Simulation summary

Experiment gives SrSeO3 (phase not stated) a formation enthalpy of -250.4 kcal/mol (298 K). According to GGA-PBEsol, SrSeO3 [P21/m] has a formation enthalpy of -1.95 eV atom⁻¹.